Computed values

clean Cu$_2$O(111), O atom (bonded to H and C; donating an H bond to O) of intact adsorbed acetic acid, surface coverage 0.81 nm⁻² / r2SCAN ΔSCF on r2SCAN+rVV10 geometries (remark: not checked against measurements; another termination may be more stable; the surface is metastable, as it has a lower form; includes a rearrangement of the slab) / initial-state part of the O 1s BE shift, referenced to O bonded to H and C in gaseous AcOH 0.67 eV
pristine (0001) facet of hexagonal-phase La$_2$O$_3$, O atom (bonded to Mo, and to La of the surface; one of 2 alike) of intact adsorbed MoO2Cl2, surface coverage 0.83 nm⁻² / r2SCAN ΔSCF on r2SCAN+rVV10 geometries (remark: its lab check passed, but had no case like this; the substrate's O line converged slowly) / initial-state part of BE(O 1s) − BE(substrate O 1s) 2.19 eV
hydroxylated α-cristobalite SiO$_2$(101) (single silanols, 4.9 OH/nm²), surface O atom (bonded to Si, and to Sb of the adsorbate; 0.3 Å below the adsorbate-free surface's top heavy atom) beside the adsorbed product of the step O-Sb(OEt)2* + H2O → O-Sb(OH)(OEt)* + EtOH (earlier: Sb(OEt)3 binds at O-H and loses OEt as EtOH), surface coverage 0.61 nm⁻² / r2SCAN ΔSCF on r2SCAN+rVV10 geometries (remark: its lab check passed, but had no case like this; the product may have lower forms) / initial-state part of BE(O 1s) − BE(substrate O 1s) -0.11 eV
pristine surface of amorphous Al$_2$O$_3$, O atom (bonded to C) of intact adsorbed CO, surface coverage 0.90 nm⁻² / r2SCAN ΔSCF on r2SCAN+rVV10 geometries (remark: not checked against measurements; one small patch, and a learned potential made the glass) / initial-state contribution to the O 1s core-level shift relative to O bonded to C in gas-phase CO 1.51 eV
clean β-Si$_3$N$_4$(10-10) surface, O atom (bonded to 2 H, and to Si of the surface) of intact adsorbed H2O, surface coverage 0.76 nm⁻² / r2SCAN ΔSCF on r2SCAN+rVV10 geometries (remark: not checked against measurements) / O 1s XPS shift due to initial-state effects, relative to O with 2 bonded H neighbors in H$_2$O vapor 5.10 eV
amorphous Hf$_{0.5}$Zr$_{0.5}$O$_2$/amorphous SiO$_2$ heterostructure, O atom (bonded to 3 Hf at 1.99 to 2.27 Å; 3.3 Å from the defect's centre; 4.3 Å into the amorphous Hf0.5Zr0.5O2 from the interface) at interstitial H (charge -2; spin moment 1 μB; 4.5 Å into the amorphous Hf0.5Zr0.5O2 from the interface) in a stack / PBEsol ΔSCF on HSE06 geometries (remark: atoms' shifts narrowly missed their lab check; one small model of the interface; includes a wider rearrangement of the stack) / initial-state term of ΔE$_B$(O 1s) relative to the same atom in the defect-free model -0.27 eV / final-state component of the O 1s CLS vs. the same atom in the defect-free cell -0.01 eV
monoclinic gallium oxide, Ni$_\text{Ga}$, charge +1, on the Ga site with 6 O at 1.94 to 2.07 Å, atom: O with 2 Ga at 1.88 to 1.99 Å and 1 Ni at 1.89 Å, 1.9 Å from the defect / r2SCAN ΔSCF (remark: such values missed their lab check) / O 1s initial-state CLS vs. the equivalent site in defect-free bulk 1.12 eV
monoclinic HfO$_2$(001) slab supported on non-crystalline SiO$_2$, O atom (bonded to 1 Si at 1.62 Å and 2 Hf at 2.08 to 2.52 Å; 2.8 Å from the defect's centre; 0.2 Å into the monoclinic HfO2 from the interface) at an O vacancy (charge -1; spin moment 1 μB; 0.6 Å into the amorphous SiO2 from the interface) in a stack / PBEsol ΔSCF on HSE06 geometries (remark: atoms' shifts narrowly missed their lab check; one small model of the interface) / O 1s initial-state BE shift relative to the average for atoms inside pristine monoclinic HfO$_2$ -0.53 eV / final-state binding-energy shift ΔE$_{final}$ of O 1s w.r.t. the interior average of pristine monoclinic-phase HfO$_2$ 0.53 eV
bare Cu(111) surface, O atom (bonded to C and Si) of intact adsorbed SiMe(OMe)3, surface coverage 1.14 nm⁻² / r2SCAN ΔSCF on r2SCAN+rVV10 geometries (remark: not checked against measurements) / initial-state part of the O 1s shift (relative to O bonded to C and Si in gaseous SiMe(OMe)3, after adding the adsorbate-free surface's work function) 1.72 eV